{"compound": "low-density amorphous InGaZnO4 (5.53 g/cm³)", "system": "H atom (neighbours Zn at 1.79 Å (which has 4 O), Zn at 1.82 Å (4 O); nearest O at 2.42 and 2.57 Å) with the most spin in its sphere at interstitial H (charge 0; as H on metal; nearest metals Zn at 1.8 Å, Zn at 1.8 Å, Zn at 3.4 Å, Zn at 3.4 Å and Ga at 3.5 Å)", "method": "r²SCAN", "remark": "a learned potential made the glass; this form is never the stable one in HSE06", "isotropic hyperfine coupling a_iso(¹H) [MHz]": 900, "principal ¹H hyperfine coupling constant of least magnitude [MHz]": 898, "¹H HFCC (intermediate-magnitude principal component) [MHz]": 899, "largest-magnitude principal value of the ¹H hyperfine tensor [MHz]": 902}